Computed values

Formula; System; Theory; Remark; log10 of the net rate per site in s⁻¹ at 150 °C, ignoring competing reactions; log10 of the net rate per site in s⁻¹ at 250 °C, ignoring competing reactions; log10 of the net rate per site in s⁻¹ at 350 °C, ignoring competing reactions
amorphous HfO2 with 6.7×10¹⁴ OH/cm²; "reaction [C2H2N3]* + HfCp(NMe2)3 → NMe2* + [C2H2N3]Hf(C5H5)(NMe2)2* (HfCp(NMe2)3 = (cyclopentadienyl)tris(dimethylamido)hafnium) at a full inhibitor layer of 1,2,4-triazole (bound by triazole + OH* → C2H2N3* + H2O; 4.2 per nm²), less one molecule per cell,, 1.19 nm² supercell, gas pressure 10 Pa"; transition-state theory on HSE06-D3(BJ)//r²SCAN+rVV10; "not checked against measurements; an unconfirmed saddle; one patch of a glass that a learned potential made; the product can fall back, so it assumes a further step that takes 1 s; with estimated vibrations"; -11.3; -12.1; -13.2